Calculations on the (001) surface of LaZrAs (I4/mmm) with PET-MAD yield an adsorption energy of whole NH3 by a learned potential, which relaxed the structures of -0.65 eV.